Simulation summary

Crystal	Space group	System	Functional	Remark	Ionization energy [eV]
Cs4RuO4	I4/m	(100) slab, 17.0-Å-thick slab	HSE06	not the ground state	2.36
Pb3SnSe4	-	(110) film, about 12 Å thick ({100} on the underlying cubic axes)	HSE06	-	4.36
Rb2TiCl4Br2	I4/mmm	(101) surface, 11.7 Å film	r2SCAN	-	6.68
PbSn4Se5	C2/m	(100) slab, 6.1-Å-thick slab	PBEsol	doubtful: the cells may differ in a second way, such as a distortion that only some of them made, so their differences needn't come from the stated change	4.71